BEEF-vdW predicts that SrRhO6I (P312) has an electron effective mass of 0.95 mₑ.

LDA predicts that MoScO4F (No. 12) (remark: doubtful) has an electron effective mass of 1.61 mₑ.

PBEsol gives anti-Ruddlesden-Popper Sr4Sb2O an electron effective mass of 0.20 mₑ.

TASK gives a sheet of KPb2C2O6F (P63/mmc) (2 layers) an electron effective mass of 1.08 mₑ.

PBEsol predicts that Al2S2Se (I41md) has an electron effective mass of 0.35 mₑ.

r²SCAN+D3(BJ) gives Ba3SiS3O2 (No. 35) an electron effective mass of 0.95 mₑ.

LDA predicts that Cd6SSe4Te (No. 5) (remark: doubtful: the gap is so narrow that the bands may be inverted) has an electron effective mass of 0.03 mₑ.

r²SCAN+rVV10 predicts that SnCdSCl2 (No. 63) (remark: doubtful) has an electron effective mass of 0.75 mₑ.

PBEsol predicts that BiInCs2I6 (No. 148) has an electron effective mass of 0.11 mₑ.

PBEsol gives Cs2In2As2O (C2/m) an electron effective mass of 0.16 mₑ.

r²SCAN predicts that In2La2Tl3RbO8 (No. 12) (remark: doubtful) has an electron effective mass of 0.24 mₑ.

rVV10 predicts that AsSe2 (No. 12) (remark: doubtful) has an electron effective mass of 0.17 mₑ.

rVV10 gives an ultrathin sheet of Sb2SSeTe (No. 12) (2L) (remark: doubtful: the gap is so narrow that the bands may be inverted) an electron effective mass of 0.11 mₑ.

r²SCAN predicts that 9R perovskite BaSiO3 has an electron effective mass of 0.42 mₑ.

HSE06 gives AuAgCs3I (No. 15) (remark: doubtful) an electron effective mass of 0.73 mₑ.

PBEsol predicts that RaAs2O6 (P-31m) has an electron effective mass of 0.40 mₑ.